| formula | system | functional | remark | result |
|---|---|---|---|---|
| freestanding (-101)-oriented monoclinic HfO2 (P21/c) thin film with a thickness of 8 cation layers | each face losing 1 O per 35 Å² and gaining 2 F for every O lost | r2SCAN+rVV10 | not checked against measurements; the k-mesh can miss a band edge | ionization energy averaged over both surfaces 8.73 eV; average electron affinity (EA) of the top and bottom surfaces 4.02 eV; calculated VBM–CBM gap (counting any surface states) 4.7 eV |
| a free-standing (011) film of 5 cation layers cut from polar orthorhombic (Pca21) ZrO2 | polar axis c, bare | r2SCAN+rVV10 | the same calculation in HSE06 missed its lab check; it may have no barrier to the lower form; only metastable; the k-mesh can miss a band edge | ionisation energy I from bulk E_v at the surface with positive bound charge 5.54 eV; ionisation potential from the bulk valence band maximum at the negatively polarised face 6.85 eV |
| freestanding (100)-oriented antipolar Pbca Hf0.5Zr0.5O2 thin film with a thickness of 6 cation layers | +1.5% equibiaxial strain, adsorbate-free, plane-by-plane Hf/Zr alternation, hkl relative to a 10.0 × 5.2 × 5.1 Å cell | r2SCAN+rVV10 | not checked against measurements; the k-mesh can miss a band edge | ionization energy averaged over both surfaces 7.41 eV; average electron affinity (EA) of the top and bottom surfaces 3.36 eV; calculated VBM–CBM gap (counting any surface states) 4.0 eV |
| a free-standing (101) film of 4 cation layers cut from anatase (I41/amd) TiO2 | at +2% biaxial strain, bare | HSE06 on r2SCAN+rVV10 geometries | not checked against measurements; the k-mesh can miss a band edge | ionization energy averaged over both surfaces 8.48 eV; average electron affinity (EA) of the top and bottom surfaces 4.67 eV; calculated VBM–CBM gap (counting any surface states) 3.8 eV |